Computed values

| Crystal | Symmetry | Theory | Result |
|---|---|---|---|
| Ga2Th | P6/mmm, hexagonal | r²SCAN | nearest-neighbour Ga–Ga distance 2.44 angstrom; dNN(Th–Ga) 3.25 angstrom |
| Al5O8 | P63mc, hexagonal | r²SCAN | dNN(Al–O) 1.80 angstrom |
| MgIn6Bi2 | C2/c | r²SCAN+rVV10 | nearest-neighbour In–In distance 3.03 angstrom; dNN(Mg–Bi) 3.05 angstrom |
| LiBiP2Se6 | R-3 | r²SCAN+rVV10 | dNN(P–Se) 2.19 angstrom; dNN(Li–Se) 2.77 angstrom; dNN(Bi–Se) 2.95 angstrom |
| Pt2Ba3Sb3 | Cmcm, orthorhombic | r²SCAN+rVV10 | dNN(Pt–Sb) 2.68 angstrom; dNN(Ba–Pt) 3.33 angstrom; dNN(Ba–Sb) 3.42 angstrom |
| C12H21ClO3Sn2 | P-1, triclinic | r²SCAN+rVV10 | dNN(H–C) 1.08 angstrom; dNN(C–O) 1.24 angstrom; dNN(Sn–O) 2.04 angstrom; dNN(Sn–Cl) 2.72 angstrom |
| BaLaInSe4 | P21/m | r²SCAN+rVV10 | dNN(In–Se) 2.53 angstrom; dNN(La–Se) 3.02 angstrom; dNN(Ba–Se) 3.13 angstrom |
| Se2O3F2 | P-1, triclinic | r²SCAN+rVV10 | dNN(Se–O) 1.61 angstrom; dNN(Se–F) 1.78 angstrom |